compound, symmetry, case, functional, phonon frequency below which 50% of the heat is carried for a grain size of 100 nm [cm^-1], phonon frequency below which 90% of the heat is carried for a grain size of 100 nm [cm^-1]
Sr2SiTe2S2, P21/m, calculated at 300 K, r2SCAN+rVV10, 40, 149
α-FeNaO2, R-3m, calculated at 300 K, r2SCAN+U, 148, 278